Computed values

| Compound | Case | Method | Lowest Wiberg bond index (WBI) among the Hf–carboxyl O bonds | Highest WBI among the bonds from Hf to the ligand's carboxyl O atoms | WBI(Hf–OH) | Hf–Ow Wiberg bond index (min) | Highest Wiberg bond index (WBI) between Hf and a coordinated water molecule |
|---|---|---|---|---|---|---|---|
| aqueous [Hf(C2O4)(OH)(H2O)4]⁺ | pentagonal bipyramidal, singlet, ligand bound by 2 carboxyl O; ligand, in any protonation state: oxalate | ωB97M-V/SMD//B3LYP-D4 with no outer waters | 0.51 | 0.52 | 1.08 | 0.34 | 0.38 |